First-principles data

With HSE06, we obtain for monoclinic LiFeF4 (C2/c, no. 15) a magnitude of the largest Fe magnetic moment within atomic spheres of 4.11 Bohr magnetons.